Simulation summary

monoclinic HfO2 (P2_1/c, no. 14), Y–Cu complex (Y_Hf–Cu_i), charge -1, spin 1/2, about C1 symmetry, nucleus: Hf with 7 O at 2.08 to 2.27 Å and 1 Cu at 2.70 Å, 2.7 Å from the atom with the most spin; DFT-HSE06 (remark: hardly checked against measurements for such a metal; this charge is never the stable one; the orbital term is left out, and may be large; the isotropic part lacks core polarization); ¹⁷⁷Hf principal hyperfine coupling constant (smallest in magnitude): -4.11 MHz; principal component of A(¹⁷⁷Hf) with the second-largest magnitude: -6.67 MHz; principal component of A(¹⁷⁷Hf) with the largest absolute value: 7.38 MHz